* delafossite copper(I) chromite: PBE+D3 (remark: in its own antiferromagnetic order) magnetization M 0.00 μ_B/atom
* NiNb2O6 (nickel(II) niobate) (space group Pbcn): PBE (remark: in its own antiferromagnetic order) magnetization M 0.00 μ_B/atom
* A15 triniobium germanide: B3LYP magnetization M 0.00 μ_B/atom
* cubic Laves phase Fe2Gd: BLYP magnetization M 1.15 μ_B/atom; vs experiment: saturation moment per atom = 1.2 μB (C15 Laves (MgCu2 type))